HSE06 on r2SCAN geometries predicts that monoclinic gallium(III) oxide [C2/m, monoclinic] (β-Ga2O3-type structure, b < c < a, β = 104°, equibiaxial tensile strain in the (100) plane, relaxed along the plane normal) (remark: past the first instability in r2SCAN; on a coarse k-mesh that may miss the band edges) has a band gap (at r2SCAN's highest stress) of 3.61 eV. r2SCAN-D4/SMD//B3LYP-D4 gives Si–O scission by aqueous F⁻ in borosilicate glass modeled as the Si(OH)$_{3}$–OB(OH)$_{2}$ cluster (3 extra explicit H2O, [etchant] = 1 M, associative pathway) (remark: this method missed its lab check) a Gibbs energy of the reactant complex relative to the separated reactants (25 °C) of -2.4 kJ/mol, a Gibbs energy of the first transition state relative to the separated reactants (Si-F forms, 25 °C) of 28.1 kJ/mol, a Gibbs energy of the intermediate relative to the separated reactants (adduct, 25 °C) of 5.9 kJ/mol, a Gibbs energy of the second transition state relative to the separated reactants (Si-O breaks, 25 °C) of 36.5 kJ/mol and a Gibbs energy of the product complex relative to the separated reactants (25 °C) of 2.9 kJ/mol. DFT-r2SCAN predicts that a Ga atom (neighbours O at 1.81, 1.85 and 1.94 Å; nearest metal Ga at 2.97 Å; 1.79 Å from the defect) with the most spin in its sphere at an O vacancy holding two H (charge +1; as H2; the missing O was bonded to 1 In and 2 Ga; nearest metals Ga at 1.8 Å, In at 2.1 Å, Ga at 3.0 Å, Ga at 3.0 Å and Ga at 3.2 Å) in In-Ga-O in the amorphous phase (In:Ga at. ratio 1:1) (remark: a learned potential made the glass; it may ionize in a larger cell; this form is never the stable one in HSE06) has a net s spin on the atom (in its PAW sphere) of 0.095 electrons, a net p spin on the atom (in its PAW sphere) of 0.088 electrons and a net d spin on the atom (in its PAW sphere) of 0.004 electrons. RPBE//rev-vdW-DF2 gives CCC adsorbed on Ru/Si-terminated CsCl-type RuSi(110) (remark: the same calculation in rev-vdW-DF2 missed its lab check) a formation energy (against CH4(g) and H2(g)) of 7.30 eV. r2SCAN-D4/SMD//B3LYP-D4 gives the aqueous cleavage of the In-O bond of In(OH)2(H2O)-OIn(OH)2(H2O) (a cluster model of In2O3) by oxalic acid (3 extra explicit H2O, [etchant] = 1 M, incoming ligand coordinates to the metal first) (remark: this method missed its lab check; rough, as its top isn't a saddle; the metal has fewer neighbors than in many solids, so may react far more easily than its film; the metal may hold too few waters; ωB97M-V's barriers on metals are below measured ones; forms with a further bridge, which can be much lower, were left out) a Gibbs energy barrier at 25 °C (largest rise from the reactants or any minimum reached first) of 52.6 kJ/mol and a log10 of the Eyring rate per bond in s⁻¹ (25 °C, 1 mol/L of etchant) of 3.6. DFT-HSE06 predicts that the H–vacancy complex (H$_{i}$–Va$_{C}$) in 3C-silicon carbide (3C polytype, charge 0, spin 1/2, about C2v symmetry, nucleus: C with 4 Si at 1.87 to 1.89 Å, 1.87 Å from the atom with the most spin, mean of 4 alike) has a principal ¹³C hyperfine value (smallest in size) of 5.67 MHz, a principal ¹³C hyperfine value (middle in size) of 5.76 MHz, a principal ¹³C hyperfine value (largest in size) of 11.9 MHz and a core-polarization part of the isotropic ¹³C hyperfine coupling of -1.38 MHz. DFT-r2SCAN gives (Ca, Si)-codoped w-GaN with Ca on 16.7% and Si on 16.7% of cation sites ((0001) film, -2% epitaxial strain, one Ga$_{32}$Ca$_{8}$Si$_{8}$N$_{48}$ SQS supercell, single-domain state) (remark: not checked against measurements; functionals disagree widely) a piezoelectric constant e33 of 0.19 C/m². r2SCAN-D4/SMD//B3LYP-D4 gives the oxidative attack of CH3C(O)OOH on the Ge–H bond of the SiGe model cluster Ge(SiH$_{3}$)$_{2}$(OH)-H in aqueous solution (3 additional explicit water molecules, 1 M etchant, single-step oxidation) (remark: this method missed its lab check) a Gibbs energy of the reactant complex relative to the separated reactants (25 °C) of 20.1 kJ/mol, a Gibbs energy of the transition state relative to the separated reactants (Ge-O forms, H-O forms, Ge-H breaks, O-O breaks and 2 H transfers, 25 °C) of 60.5 kJ/mol and a Gibbs energy of the product complex relative to the separated reactants (25 °C) of -359.8 kJ/mol. r2SCAN+rVV10//rev-vdW-DF2 predicts that ε-zirconium dihydride [I4/mmm, tetragonal] (remark: not checked against measurements) has a harmonic free energy of formation at 200 °C (from solid Zr and H2 gas at 1 bar) of -0.410 eV/atom, a harmonic free energy of formation at 300 °C (from solid Zr and H2 gas at 1 bar) of -0.360 eV/atom and a harmonic free energy of formation at 400 °C (from solid Zr and H2 gas at 1 bar) of -0.310 eV/atom. non-spin-polarized r2SCAN+rVV10//rev-vdW-DF2 predicts that the cleavage of SiHCH$_{3}$ adsorbed on CoSi(100) into CH$_{3}$ and SiH surface species (remark: the same calculation in rev-vdW-DF2 missed its lab check; these minima needn't be the lowest) has a forward barrier from the local minimum just before the transition state of 0.555 eV and a reverse barrier from the local minimum just after the transition state of 0.120 eV. r2SCAN ΔSCF gives an Al atom (bonded to 4 O at 1.74 to 1.77 Å; 4.4 Å into the amorphous Al2O3 from the electrode's outer plane) in a stack of amorphous Al$_{2}$O$_{3}$ MIM capacitor with Ru(0001) electrodes (remark: atoms' shifts narrowly missed their lab check; one small model of the interface; the stack has a lower, rebuilt form; the shift's zero is unsure by a few tenths of an eV; the frozen core made Al's shifts 12% off in test molecules) a core-level Al 2p binding-energy shift (relative to the mean line 3 to 5.5 Å from the metal in the amorphous Al2O3) of 0.32 eV. r2SCAN ΔSCF predicts that an O atom (of a hydroxyl; neighbours Zn at 2.12 Å (which has 3 O), In at 2.18 Å (5 O), In at 2.32 Å (5 O); H at 0.967 Å; 0.97 Å from the defect) at interstitial H (charge -1; as a hydroxyl; nearest metals In at 2.5 Å, Zn at 2.6 Å, In at 2.8 Å, Zn at 2.8 Å and Zn at 2.8 Å) in InGaZnO$_{4}$ (amorphous, low density, 4.75 g/cm³) (remark: a learned potential made the glass; metals trap two of the electrons, and in HSE06 such forms are almost never as stable as charge +1; includes a lasting rearrangement of the glass; without the cell's charged background, about 0.2 eV higher per unit of positive charge) has a core-level O 1s binding-energy shift (relative to its element's mean in the defect-free film) of 1.45 eV. transition-state theory on PBE0-D3(BJ) gives the gas-phase reaction ZnCl(OMe) → ZnHCl + HCHO (remark: not checked against measurements) a log10 of the high-pressure rate constant in s⁻¹ (200 °C) of -4.3, a log10 of the high-pressure rate constant in s⁻¹ (300 °C) of -1.2 and a log10 of the high-pressure rate constant in s⁻¹ (400 °C) of 0.9. PBEsol + Landauer transport predicts that O at the asymmetric 31° grain boundary (-5 -3 4)/(-3 2 1) in θ-CuAl2 (minimum-energy arrangement found, solute density 5.44 atoms nm⁻²) (remark: the same calculation in r2SCAN missed its lab check on pure metals' clean boundaries; the solute changed the boundary's structure) has a specific resistance added to the clean boundary's of 0.434 fΩ m², a specific resistance of 1.37 fΩ m², a mean electron reflection probability (incident from the (-5 -3 4) grain) of 57.9 %, a mean electron reflection probability (incident from the (-3 2 1) grain) of 56.5 % and a Landauer conductance per area of 0.4189 ×10¹⁵ S/m². ωB97M-V/C-PCM//B3LYP-D4 gives the NH$_{3}$-facilitated splitting of the Si–N linkage of Si(NHSiH$_{3}$)$_{2}$F-NHSiH$_{3}$ (a molecular model of silicon nitride) by water in aqueous media (3 extra explicit H2O, [etchant] = 1 M, associative pathway) (remark: this method missed its lab check; a lower path may exist; ωB97M-V's Si-N barriers are far below those from measured etch rates) a Gibbs energy barrier at 25 °C (largest rise from the reactants or any minimum reached first) of 58.5 kJ/mol and a log10 of the Eyring rate per bond in s⁻¹ (25 °C, 1 mol/L of etchant) of 2.5. HISS predicts that an interstitial Au atom (Au$_{i}$) in monoclinic hafnia [P2$_{1}$/c, monoclinic] (net spin moment: 1 μB for charge 0, 0 μB for charge -1) (remark: one charge is never the lowest (negative U); one vibration describes it poorly; the host also self-traps holes; such values missed their lab check) has an emission width at 0 K (hole capture at charge -1) of 0.41 eV.